{"formula": "NiSi2", "sg": "Fm-3m, no. 225", "case": "scandium diffusing by the vacancy mechanism, starting from Sc on Ni's site and a vacancy of Ni, whose lowest pair has Sc moved to Si's site", "xc": "optB86b-vdW on r²SCAN geometries", "remark": "the same calculation in r2SCAN missed its lab check; an upper bound", "activation energy of diffusion at a fixed vacancy concentration [eV]": 1.30}
{"formula": "TaC", "sg": "Fm-3m, no. 225", "case": "tin diffusing by the vacancy mechanism, on Ta's site, paired with a vacancy of Ta", "xc": "RPBE on r²SCAN geometries", "remark": "the same calculation in r2SCAN missed its lab check", "activation energy of diffusion at a fixed vacancy concentration [eV]": 4.90}